DFT results

DFT (PBEsol) gives PtPdCu6 (P4/mmm) a formation energy from the elements of -0.11 eV/atom. HSE06 hybrid DFT predicts that Ru3ZrSi2 (P-3m1) (remark: doubtful: it includes the strain energy of another functional's geometry) has a formation energy from the elements of -0.92 eV/atom. revTPSS predicts that TlGeSbI6 (P312) has a formation energy from the elements of -0.49 eV/atom. HSE06 hybrid DFT gives In5GaAl2O12 (P1) a formation energy from the elements of -2.01 eV/atom. MACE-MPA-0 (machine-learned potential) gives LiIrSe2 (R-3m) a formation energy from the elements of -0.55 eV/atom. DFT-LDA gives NbRhAl2 (P4/mmm) a formation energy from the elements of -0.68 eV/atom. r2SCAN+D3(BJ)-ATM predicts that KAg3HfSe4 (P-43m) has a formation energy from the elements of -0.81 eV/atom. HSE06 hybrid DFT gives Ag2CuSbS4 (I-42m) (remark: doubtful: it includes the strain energy of another functional's geometry) a formation energy from the elements of -0.21 eV/atom. Experiment gives CoSb2 (P21/c) a formation enthalpy of -54 kJ/mol, or -0.187 eV/atom (298 K). DFT (PBEsol) gives CoSb2 (I4/mcm) a formation energy from the elements of 0.07 eV/atom. r2SCAN meta-GGA predicts that BeCdHgSe3 (P3m1) has a formation energy from the elements of -0.54 eV/atom. DFT-LDA gives ScIrPdIn (I-4m2) a formation energy from the elements of -0.76 eV/atom. r2SCAN meta-GGA predicts that Ta2V2WCr (P4mm) has a formation energy from the elements of 0.03 eV/atom. HSE06 hybrid DFT gives CdHg2ZnTe2S2 (Cm) a formation energy from the elements of -0.44 eV/atom. LAK predicts that RbNa2Sc3S6 (Cm) (remark: doubtful: it includes the strain energy of another functional's geometry) has a formation energy from the elements of -1.97 eV/atom. r2SCAN meta-GGA predicts that HfIr2Si2 (I4/mmm) has a formation energy from the elements of -0.91 eV/atom. DFT-LDA gives CTiV (P-3m1) (4/4 superlattice) (remark: doubtful: it includes the strain energy of another functional's geometry) a formation energy from the elements of -0.56 eV/atom. r2SCAN+rVV10 gives RuNi (P-3m1) a formation energy from the elements of 0.14 eV/atom. r2SCAN meta-GGA predicts that Ag2Cu3 (R-3m) has a formation energy from the elements of 0.19 eV/atom. rSCAN predicts that GaAl4Sb2N3 (C2) (remark: doubtful: it includes the strain energy of another functional's geometry) has a formation energy from the elements of -0.58 eV/atom. optPBE-vdW gives HfTa2Mo3C6 (P4/mmm) a formation energy from the elements of -0.36 eV/atom. PET-OMat-S (machine-learned potential) predicts that SrRu2GeP (I4mm) has a formation energy from the elements of -0.70 eV/atom. mBEEF predicts that ScGaAl2N4 (P3m1) has a formation energy from the elements of -1.34 eV/atom. HSE06 hybrid DFT gives Tl4Bi (P-3m1) a formation energy from the elements of 0.01 eV/atom. DFT (PBEsol) predicts that Ca2PtP (Amm2) has a formation energy from the elements of -0.99 eV/atom. SCAN gives In2BN2P (Imm2) (remark: doubtful: it includes the strain energy of another functional's geometry) a formation energy from the elements of -0.22 eV/atom. HSE06 hybrid DFT gives MgCd3Se4 (P-43m) a formation energy from the elements of -0.93 eV/atom. RPA@r2SCAN gives NbPd2 (I4/mmm) a formation energy from the elements of -0.43 eV/atom. DFT (PBEsol) gives Li2Ba2ZrS5 (C2/m) a formation energy from the elements of -1.81 eV/atom. r2SCAN meta-GGA predicts that La6Sb2Se3S (C2) has a formation energy from the elements of -2.04 eV/atom. As measured, CsHSe (Pm-3m) has a formation enthalpy of -36.7 kcal/mol (298 K). HSE06 hybrid DFT predicts that CsHSe (P21/m) has a formation energy from the elements of -0.80 eV/atom. DFT (PBEsol) gives Na2MgSiTe4 (I-42m) a formation energy from the elements of -0.60 eV/atom. vdW-DF-cx gives NbTaAl6 (P4/mmm) (remark: doubtful: it includes the strain energy of another functional's geometry) a formation energy from the elements of -0.37 eV/atom.